Calculated properties

orthorhombic Na2O4PRb (space group Pna2_1) by r2SCAN meta-GGA -> hydrostatic piezoelectric coefficient d_h 0.9 pC/N, lowest principal piezoelectric d coefficient (E ∥ polar axis) -3.9 pC/N, max. piezoelectric shear coefficient d_shear 25.0 pC/N, largest squared coupling factor of the thickness-shear mode 11.6 %
rhombohedral LiNbWO6 (lithium niobium tungsten oxide) (space group R3) by r2SCAN meta-GGA -> hydrostatic piezoelectric coefficient d_h 10.3 pC/N, lowest principal piezoelectric d coefficient (E ∥ polar axis) 0.3 pC/N, max. piezoelectric shear coefficient d_shear 202.4 pC/N, largest squared coupling factor of the thickness-shear mode 71.9 %
MgBe3GeN4 (space group P3m1) by r2SCAN meta-GGA -> hydrostatic piezoelectric coefficient d_h 1.9 pC/N, lowest principal piezoelectric d coefficient (E ∥ polar axis) -0.6 pC/N, max. piezoelectric shear coefficient d_shear 4.2 pC/N, largest squared coupling factor of the thickness-shear mode 2.1 %
triclinic Al2CaMg3Na2S8 (space group P1) by r2SCAN meta-GGA -> hydrostatic piezoelectric coefficient d_h 8.7 pC/N, max. piezoelectric shear coefficient d_shear 45.7 pC/N, largest squared coupling factor of the thickness-shear mode 27.7 %
wurtzite LiBr (space group P63mc) by r2SCAN meta-GGA -> hydrostatic piezoelectric coefficient d_h 0.3 pC/N, lowest principal piezoelectric d coefficient (E ∥ polar axis) -8.0 pC/N, max. piezoelectric shear coefficient d_shear 22.1 pC/N, largest squared coupling factor of the thickness-shear mode 8.8 %
La9Al5S21 (space group R3) by r2SCAN meta-GGA -> hydrostatic piezoelectric coefficient d_h 8.7 pC/N, lowest principal piezoelectric d coefficient (E ∥ polar axis) -11.8 pC/N, max. piezoelectric shear coefficient d_shear 34.5 pC/N, largest squared coupling factor of the thickness-shear mode 9.8 %
orthorhombic ordered Sc0.5Al0.5N (space group Pmc2_1) by r2SCAN meta-GGA -> hydrostatic piezoelectric coefficient d_h 21.5 pC/N, lowest principal piezoelectric d coefficient (E ∥ polar axis) -30.8 pC/N, max. piezoelectric shear coefficient d_shear 78.4 pC/N, largest squared coupling factor of the thickness-shear mode 50.4 %, clamped-film sensing figure of merit 20.5 GV/m
Al4Si3N8 (space group P3m1) by r2SCAN meta-GGA -> hydrostatic piezoelectric coefficient d_h 1.0 pC/N, lowest principal piezoelectric d coefficient (E ∥ polar axis) -1.2 pC/N, max. piezoelectric shear coefficient d_shear 5.1 pC/N, largest squared coupling factor of the thickness-shear mode 4.6 %, clamped-film sensing figure of merit 8.5 GV/m
NaSnCl3 (space group R3c) by r2SCAN+rVV10 -> hydrostatic piezoelectric coefficient d_h 59.4 pC/N, lowest principal piezoelectric d coefficient (E ∥ polar axis) 15.0 pC/N, largest squared coupling factor of the thickness-shear mode 38.3 %
beta-silver iodide (space group P6_3mc) by r2SCAN meta-GGA -> hydrostatic piezoelectric coefficient d_h 0.9 pC/N, lowest principal piezoelectric d coefficient (E ∥ polar axis) -8.7 pC/N, max. piezoelectric shear coefficient d_shear 27.8 pC/N, largest squared coupling factor of the thickness-shear mode 7.3 %
triclinic Cs2F9Ge3Tl (space group P1) by r2SCAN meta-GGA -> hydrostatic piezoelectric coefficient d_h 9.5 pC/N, max. piezoelectric shear coefficient d_shear 19.3 pC/N, largest squared coupling factor of the thickness-shear mode 2.5 %
RbNbO3 (space group P4mm) by r2SCAN meta-GGA -> hydrostatic piezoelectric coefficient d_h 21.2 pC/N, lowest principal piezoelectric d coefficient (E ∥ polar axis) -6.2 pC/N, max. piezoelectric shear coefficient d_shear 39.4 pC/N, largest squared coupling factor of the thickness-shear mode 12.7 %
orthorhombic Li2MgTiO4 (lithium magnesium titanium oxide) (space group Pmn2_1) by r2SCAN meta-GGA -> hydrostatic piezoelectric coefficient d_h 8.9 pC/N, lowest principal piezoelectric d coefficient (E ∥ polar axis) -11.8 pC/N, max. piezoelectric shear coefficient d_shear 33.5 pC/N, largest squared coupling factor of the thickness-shear mode 27.0 %
triclinic TiSnF6 (titanium tin fluoride) (space group P1) by r2SCAN meta-GGA -> hydrostatic piezoelectric coefficient d_h 40.4 pC/N, max. piezoelectric shear coefficient d_shear 82.7 pC/N, largest squared coupling factor of the thickness-shear mode 13.6 %
tetragonal magnesium silicon nitride (space group P4_12_12) by r2SCAN meta-GGA -> hydrostatic piezoelectric coefficient d_h 0.0 pC/N, max. piezoelectric shear coefficient d_shear 0.4 pC/N, largest squared coupling factor of the thickness-shear mode 0.0 %, clamped-film sensing figure of merit 0.7 GV/m
orthorhombic rubidium beryllium phosphate (space group Pna2_1) by r2SCAN meta-GGA -> hydrostatic piezoelectric coefficient d_h 1.2 pC/N, lowest principal piezoelectric d coefficient (E ∥ polar axis) -2.5 pC/N, max. piezoelectric shear coefficient d_shear 7.7 pC/N, largest squared coupling factor of the thickness-shear mode 3.1 %